Simulation summary

## Ag7Te3Se (Cm)
r²SCAN+rVV10 results
DOS at E_F: 0.39 per eV per atom